DFT results

We ran one-shot HSE06 on r²SCAN+rVV10 orbitals and geometries on a free-standing (101) film of 12 cation layers cut from polar orthorhombic (Pca21) HfO2 (polar axis c, with 1 × (OH⁻ added on the positive face and H⁺ added on the negative face) per 36 Å² cell) (remark: not checked against measurements; the bare film is only metastable) and found that its reaction energy relative to the bare film per pair of charges added to the surfaces, with uptake of H2O (negative if favorable) is -3.622 eV.